DFT results

DD-PBE0 on HSE06 geometries gives F on O's site next to Ga on Zr's site in monoclinic ZrO2 (space group P21/c) (charge +1, spin 1/2, on the O site with 3 Zr at a mean 2.09 Å, about C1 symmetry, nucleus: Zr with 7 O at 2.03 to 2.30 Å, 2.3 Å from the atom with the most spin) (remark: a lower, rearranged state exists; the isotropic part lacks core polarization) a b(⁹¹Zr) (axial hf coupling, A∥ = a + 2b) of 0.48 MHz.
PBEsol on HSE06 geometries gives an oxygen vacancy in zircon (ZrSiO4) (charge +1, spin 1/2, about Cs symmetry, nucleus: Zr with 8 O at 2.11 to 2.29 Å, 3.66 Å from the atom with the most spin) (remark: this charge is never the stable one; the isotropic part lacks core polarization) a b(⁹¹Zr) (axial hf coupling, A∥ = a + 2b) of -2.47 MHz.
PBEsol on HSE06 geometries gives the vacancy–zirconium complex (V_N–Zr_Al) in aluminium nitride (charge 0, spin 1, about Cs symmetry, nucleus: Zr with 4 N at 2.10 to 2.86 Å, part of the defect and with the most spin) (remark: hardly checked against measurements for such a metal; the orbital term is left out, and may be large; the isotropic part lacks core polarization) a b(⁹¹Zr) (axial hf coupling, A∥ = a + 2b) of -6.55 MHz.
r2SCAN on HSE06 geometries gives the oxygen–tungsten complex (O_i–W_Hf) in ordered Hf0.5Zr0.5O2 (space group Pc) (polar orthorhombic phase, Hf and Zr in alternate (001) planes, charge +1, spin 1/2, about C1 symmetry, nucleus: Zr with 8 O at 2.13 to 2.46 Å, 4.4 Å from the atom with the most spin) (remark: hardly checked against measurements for such a metal; this charge is never the stable one; the isotropic part lacks core polarization; in a test radical the isotropic part was over 25% off the all-electron value) a b(⁹¹Zr) (axial hf coupling, A∥ = a + 2b) of -2.76 MHz.
PBEsol on HSE06 geometries gives the zirconium–silicon complex (Zr_Hf–Si_Hf) in monoclinic hafnium(IV) oxide (space group P21/c) (charge -1, spin 1/2, about C1 symmetry, nucleus: Zr with 7 O at 2.09 to 2.22 Å, part of the defect, 3.33 Å from the atom with the most spin) (remark: the isotropic part lacks core polarization) a b(⁹¹Zr) (axial hf coupling, A∥ = a + 2b) of 0.45 MHz.
DD-PBE0 on HSE06 geometries gives Hf on Si's site next to Zr on Si's site in α-quartz SiO2 (space group P3221) (charge -1, spin 1/2, about C1 symmetry, nucleus: Zr with 4 O at 1.97 to 2.00 Å, part of the defect and with the most spin) (remark: hardly checked against measurements for such a metal; a lower, rearranged state exists; the orbital term is left out, and may be large; the isotropic part lacks core polarization) a b(⁹¹Zr) (axial hf coupling, A∥ = a + 2b) of -11.4 MHz.
PBEsol on HSE06 geometries predicts that the zirconium–lanthanum complex (Zr_Al–La_Al) in α-aluminum(III) oxide (charge -1, spin 1, about C1 symmetry, nucleus: Zr with 6 O at 2.08 to 2.24 Å, part of the defect and with the most spin) (remark: hardly checked against measurements for such a metal; the orbital term is left out, and may be large; the isotropic part lacks core polarization) has a b(⁹¹Zr) (axial hf coupling, A∥ = a + 2b) of -13.0 MHz.